compound  theory  remark  activation barrier from the separately adsorbed reactants [eV]
the reaction NH3* + F* → NH2* + HF* on Si-terminated C49-TiSi2(021) (axes a < c < b)  r²SCAN+rVV10//rev-vdW-DF2  the same calculation in rev-vdW-DF2 missed its lab check  1.00